DFT results

rhombohedral Hf2CTe (space group No. 166) by DFT (PBEsol) => heat of formation -0.8 eV atom⁻¹
LaCuAu2 (space group I4/mmm) by r2SCAN meta-GGA => mass density 11.51 g/cm3, average nearest-neighbor distance ⟨d_NN⟩ 3.035 Å, unit-cell parameter a 4.955 Å, c 7.010 Å, avg. NN distance at the Cu site (12 neighbors) 3.191 Å
orthorhombic AuYSrS3 (space group No. 63) by PET-OMat-S (machine-learned potential) => average volume per atom 23 Å^3/atom
tetragonal SnGa2HgAs4 (space group No. 121) by r2SCAN0 => theoretical E_g (direct) 0.892 eV
Mo5As2P3 (space group P-6m2), on the lattice of Ta5As2P3 by HSE06 hybrid DFT => electronic density of states near the Fermi level (within about 0.2 eV) 0.378 states/eV per atom
tetragonal CdCu2Cl4 (space group No. 111) by DFT-LDA => heat of formation -0.8 eV atom⁻¹
CaZn2 (space group Fd-3m) by r2SCAN meta-GGA => mass density 4.834 g/cm3, average nearest-neighbor distance ⟨d_NN⟩ 2.906 Å, unit-cell parameter a 7.772 Å, avg. NN distance at the Zn site (6 neighbors) 2.748 Å
tetragonal Pt2YB2C (space group No. 139) by PET-OMat-S (machine-learned potential) => wavenumber of the lowest-lying optical phonon at the Brillouin zone centre (negative if imaginary) 62.66 1/cm